Within DFT (LDA), polar orthorhombic (Pca21) HfO2 with Y on 12.5% of the cation sites and compensating vacancies on 3.12% of the O sites ((001) film at +2% biaxial strain, one quasi-random Hf28Y4O62 cell) (remark: not checked against measurements) is found to have a mean strain-clamped static permittivity, electronic plus ionic of 23.3, an out-of-plane static dielectric constant at fixed strain of 24.3, a mean electronic dielectric constant of 4.98, a low-frequency dielectric constant along [100], the long axis, at constant strain of 20.3, an ε22^S (static) of 25.2 and a static relative permittivity εr along the polar c-axis at constant strain of 24.3. ZrO2 in the monoclinic P21/c phase, anion-doped with Se on 3.12% of anion sites (Zr32O62Se2 periodic cell, no epitaxial constraint, relaxed lattice) was studied in DFT (LDA), where its mean strain-clamped static permittivity, electronic plus ionic equals 21.3, its minimum principal static dielectric constant (clamped, constant strain) equals 17.3, its intermediate principal low-frequency dielectric constant at constant strain, ionic plus electronic equals 21.7 and its ε_max^S (static, largest principal value) equals 24.9. monoclinic (P21/c) Hf0.5Zr0.5O2 where Al and Ti occupy 6.25% and 3.12% of the cation sites and compensating vacancies occupy 1.56% of the O sites (zero pressure, one Zr15Hf14Al2TiO63 SQS) was studied in DFT (r2SCAN), where its mean strain-clamped static permittivity, electronic plus ionic equals 19.3, its minimum principal static dielectric constant (clamped, constant strain) equals 16.0, its intermediate principal low-frequency dielectric constant at constant strain, ionic plus electronic equals 19.8 and its ε_max^S (static, largest principal value) equals 22.0. Within DFT (LDA), rock-salt MgO with 1 Ti for Mg and 1 Mg vacancy in 16 formula units (lowest arrangement found, stress-free, space group I4/mmm, pseudocubic axes a ≤ b ≤ c, single domain at 0 K and fixed strain) (remark: the same calculation in r2SCAN+rVV10 missed its lab check; r2SCAN+rVV10 misses the rise in permittivity seen in real (Be,Mg)O films) is found to have a mean static dielectric constant ε0 of 12.1, an a-axis static dielectric constant of 12.9, a static dielectric constant along b of 12.9 and a total (ionic + electronic) dielectric constant in the c direction of 10.5.